Calculated properties

Crystal & Space group & Case & Theory & Remark & Result \\
\hline
Hf$_3$TeSe & Cmcm, no. 63 & - & SCAN+rVV10 & - & N(E) within ~0.4 eV of E$_F$ 0.427 states/eV per atom; excess enthalpy over a mechanical mixture of I4/mmm Hf$_3$Te$_2$ and I4/mmm Hf$_3$Se$_2$ 10.33 meV/atom \\
Cd$_2$Cu$_4$S$_3$Se$_3$ & P3m1, no. 156 & - & r2SCAN+SOC & - & N(E) within ~0.4 eV of E$_F$ 0.709 states/eV per atom \\
lanthanum yttrium iron carbide (LaY$_3$Fe$_4$C$_4$) & I4mm, no. 107 & - & optB86b-vdW+U & - & N(E) within ~0.4 eV of E$_F$ 0.861 states/eV per atom \\
Nb6RuIr & Pm-3 & - & DFT (PBEsol) & - & N(E) within ~0.4 eV of E$_F$ 0.717 states/eV per atom; isotropic shear modulus μ (Hill approximation) 100.1 GPa; Hill-averaged Young's modulus 262.9 GPa; highest Γ-point phonon frequency of the simulation cell 307.4 1/cm; excess enthalpy over a mechanical mixture of Pm$\bar{3}$n Nb$_3$Ir and Pm$\bar{3}$n Nb$_3$Ru -4.230 meV/atom; ν (Hill average) 0.313 \\
YZrPb & P4/nmm & - & optB88-vdW & - & N(E) within ~0.4 eV of E$_F$ 0.836 states/eV per atom \\
CoSnSi & F-43m & - & DFT-LDA & - & N(E) within ~0.4 eV of E$_F$ 0.452 states/eV per atom; excess enthalpy over a mechanical mixture of Fm$\bar{3}$m CoSi$_2$ and Fm$\bar{3}$m CoSn$_2$ 169.3 meV/atom \\
yttrium indium gallium phosphide (Y$_6$InGa$_2$P$_3$) & C2/m, no. 12 & - & DFT (PBEsol) & - & N(E) within ~0.4 eV of E$_F$ 0.485 states/eV per atom; isotropic shear modulus μ (Hill approximation) 37.44 GPa; Hill-averaged Young's modulus 95.04 GPa; highest Γ-point phonon frequency of the simulation cell 320.7 1/cm; excess enthalpy over a mechanical mixture of R$\bar{3}$m Y$_2$InP and R$\bar{3}$m Y$_2$GaP 9.956 meV/atom; ν (Hill average) 0.269 \\
NiCuAg2 & C2/m & - & HSE06 hybrid DFT & doubtful: the cell isn't fully relaxed & N(E) within ~0.4 eV of E$_F$ 0.248 states/eV per atom; spin polarisation near the Fermi level -6.29 %; highest Γ-point phonon frequency of the simulation cell 209.2 1/cm; largest on-site spin moment 1.005 μ_B; excess enthalpy over a mechanical mixture of R$\bar{3}$m NiCu$_3$ and R$\bar{3}$m NiAg$_3$ 66.49 meV/atom \\
Ag-In compound AgIn$_2$ & Fm$\bar{3}$m, no. 225 & - & r2SCAN meta-GGA & - & N(E) within ~0.4 eV of E$_F$ 0.363 states/eV per atom; highest Γ-point phonon frequency of the simulation cell 149.9 1/cm \\
Au-In-Cu compound Au$_4$In$_7$Cu & P$\bar{4}$3m, no. 215 & - & MS-PBEl & - & N(E) within ~0.4 eV of E$_F$ 0.373 states/eV per atom \\
vanadium hafnium tantalum carbide (VHfTaC$_3$) & P$\bar{3}$m1, no. 164 & - & DFT-LDA & - & N(E) within ~0.4 eV of E$_F$ 0.344 states/eV per atom \\
CaY2Cu2Au & I4mm & - & optB86b-vdW & - & N(E) within ~0.4 eV of E$_F$ 0.662 states/eV per atom \\
NiAsSe & Pmn21 & - & DFT (PBEsol) & - & N(E) within ~0.4 eV of E$_F$ 0.491 states/eV per atom; isotropic shear modulus μ (Hill approximation) 52.86 GPa; Hill-averaged Young's modulus 138.3 GPa; highest Γ-point phonon frequency of the simulation cell 265.6 1/cm; ν (Hill average) 0.308; v$_L$ (polycrystal) 5.192 km/s \\
TiTeSe & Cm, no. 8 & - & MVS & - & N(E) within ~0.4 eV of E$_F$ 0.375 states/eV per atom \\
HfZr5Ga3N3 & Cm & - & GAM & - & N(E) within ~0.4 eV of E$_F$ 0.377 states/eV per atom \\
La-Au compound LaAu$_4$ & I4/mmm, no. 139 & - & r2SCAN+SOC & - & N(E) within ~0.4 eV of E$_F$ 0.369 states/eV per atom \\
B$_4$Al$_2$PSb$_5$ & P3m1, no. 156 & - & DFT-LDA & - & N(E) within ~0.4 eV of E$_F$ 0.133 states/eV per atom \\
Ti-Ir-Rh-Sn compound Ti$_2$IrRh$_3$Sn$_2$ & C222, no. 21 & - & r2SCAN+SOC & - & N(E) within ~0.4 eV of E$_F$ 0.492 states/eV per atom; excess enthalpy over a mechanical mixture of I4/mmm TiRh$_2$Sn and I4/mmm TiIr$_2$Sn -6.609 meV/atom \\
Ti6HfNb2In3 & Cmmm & - & mBEEF & - & N(E) within ~0.4 eV of E$_F$ 1.120 states/eV per atom \\
B2 LiPd & - & - & SCAN & - & N(E) within ~0.4 eV of E$_F$ 0.328 states/eV per atom \\
Ta8MnMo & P-1 & - & DFT (PBEsol) & - & N(E) within ~0.4 eV of E$_F$ 0.921 states/eV per atom; isotropic shear modulus μ (Hill approximation) 67.44 GPa; Hill-averaged Young's modulus 183.6 GPa; highest Γ-point phonon frequency of the simulation cell 232.1 1/cm; excess enthalpy over a mechanical mixture of I4/m Ta$_4$Mo and I4/m Ta$_4$Mn 4.732 meV/atom; ν (Hill average) 0.361 \\
calcium lanthanum selenide (Ca$_2$LaSe$_3$) & C2/m, no. 12 & - & r2SCAN+SOC & - & N(E) within ~0.4 eV of E$_F$ 0.282 states/eV per atom \\
Zr6Ta3Ir2Rh & Cmmm & +1.5% biaxial strain in the (100) plane & r2SCAN meta-GGA & - & N(E) within ~0.4 eV of E$_F$ 0.832 states/eV per atom; ΔE vs. the undeformed cell 6.028 meV/atom; mean in-plane stress σ$_∥$ (positive = tensile) 3.341 GPa \\
CsCl-type ScRu & - & - & vdW-DF3-opt2 & - & N(E) within ~0.4 eV of E$_F$ 0.913 states/eV per atom \\
Sr3Hg2Mg2P4 & P-3m1 & - & HSE06 hybrid DFT & - & N(E) within ~0.4 eV of E$_F$ 0.300 states/eV per atom; isotropic shear modulus μ (Hill approximation) 30.15 GPa; Hill-averaged Young's modulus 75.77 GPa; elastic tensor component C$_{11}$ 109.0 GPa; elastic tensor component C$_{12}$ 36.11 GPa; elastic tensor component C$_{13}$ 26.91 GPa \\
TaMo$_3$Se$_7$Te & P3m1, no. 156 & at p = 3 GPa & HSE06+D3(BJ) & - & N(E) within ~0.4 eV of E$_F$ 0.178 states/eV per atom \\
Ga$_7$AlN$_5$As$_3$ & P3m1, no. 156 & -4.5% (0001) biaxial strain & SOGGA & - & N(E) within ~0.4 eV of E$_F$ 0.153 states/eV per atom; ΔE vs. the undeformed cell 49.25 meV/atom; mean in-plane stress σ$_∥$ (positive = tensile) -12.19 GPa \\
Sc6As2PSe3 & C2/m & - & SG4 & - & N(E) within ~0.4 eV of E$_F$ 0.388 states/eV per atom; excess enthalpy over a mechanical mixture of P4/mmm Sc$_2$AsSe and P4/mmm Sc$_2$PSe -1.458 meV/atom \\
magnesium tantalum oxide (Mg$_5$TaO$_6$) & C2/m, no. 12 & - & HSE06 hybrid DFT & doubtful: a missing or small moment may come from starting with too little spin, or none & N(E) within ~0.4 eV of E$_F$ 0.217 states/eV per atom \\
hafnium copper selenide (HfCu$_3$Se$_4$) & P$\bar{4}$3m, no. 215 & - & r2SCAN-L & - & N(E) within ~0.4 eV of E$_F$ 0.714 states/eV per atom \\
Ta-Nb-Pt compound Ta$_7$NbPt$_4$ & I4mm, no. 107 & - & r2SCAN+SOC & - & N(E) within ~0.4 eV of E$_F$ 0.750 states/eV per atom; excess enthalpy over a mechanical mixture of P4/nmm Nb$_2$Pt and P4/nmm Ta$_2$Pt -4.726 meV/atom \\
magnesium rhodium nitride (MgRhN) & P4$_2$/mmc, no. 131 & - & AM05 & - & N(E) within ~0.4 eV of E$_F$ 0.362 states/eV per atom \\